MoSnF$_6$ (No. 12); r2SCAN+U; mean Bader basin volume (Sn): 20.6 Å³; mean Bader basin volume (Mo): 10.6 Å³; mean Bader basin volume (F): 17.0 Å³
SmMn6Sn6 (P6/mmm); r²SCAN; mean Bader basin volume (Sm): 19.5 Å³; mean Bader basin volume (Mn): 14.6 Å³; mean Bader basin volume (Sn): 25.4 Å³
Tl$_5$At$_2$Br$_3$ (No. 12); r2SCAN+rVV10; mean Bader basin volume (Tl): 33.3 Å³; mean Bader basin volume (At): 53.4 Å³; mean Bader basin volume (Br): 39.1 Å³
BiSn$_2$Sb (No. 166); r2SCAN+rVV10; mean Bader basin volume (Sn): 26.8 Å³; mean Bader basin volume (Bi): 33.2 Å³; mean Bader basin volume (Sb): 31.7 Å³
rocksalt yttrium monosulfide; r²SCAN; mean Bader basin volume (Y): 15.3 Å³; mean Bader basin volume (S): 26.9 Å³
Mo$_2$TiB$_2$ (No. 127); r²SCAN; mean Bader basin volume (Ti): 8.8 Å³; mean Bader basin volume (Mo): 14.1 Å³; mean Bader basin volume (B): 9.6 Å³
Ti$_2$Pb$_2$Cs$_2$O$_7$ (No. 164); r²SCAN; mean Bader basin volume (Cs): 34.2 Å³; mean Bader basin volume (Pb): 31.2 Å³; mean Bader basin volume (Ti): 8.7 Å³; mean Bader basin volume (O): 18.4 Å³
C10H16O10Zn (P-1); r2SCAN+rVV10; mean Bader basin volume (Zn): 8.7 Å³; mean Bader basin volume (H): 4.0 Å³; mean Bader basin volume (C): 8.4 Å³; mean Bader basin volume (O): 15.3 Å³
Ba$_2$Te$_3$O$_8$ (No. 15); r2SCAN+rVV10; mean Bader basin volume (Ba): 26.0 Å³; mean Bader basin volume (Te): 22.9 Å³; mean Bader basin volume (O): 18.5 Å³
Bi$_2$NaCl$_7$ (No. 2); r2SCAN+rVV10; mean Bader basin volume (Na): 11.1 Å³; mean Bader basin volume (Bi): 20.3 Å³; mean Bader basin volume (Cl): 31.7 Å³
C$_{19}$H$_{31}$ClN$_2$O (No. 1); r2SCAN+rVV10; mean Bader basin volume (C): 8.8 Å³; mean Bader basin volume (H): 6.2 Å³; mean Bader basin volume (O): 19.6 Å³; mean Bader basin volume (N): 11.1 Å³; mean Bader basin volume (Cl): 32.5 Å³
In$_2$HgNa$_2$Br$_6$ (No. 12); r2SCAN+rVV10; mean Bader basin volume (Na): 10.0 Å³; mean Bader basin volume (Hg): 42.7 Å³; mean Bader basin volume (In): 23.3 Å³; mean Bader basin volume (Br): 40.8 Å³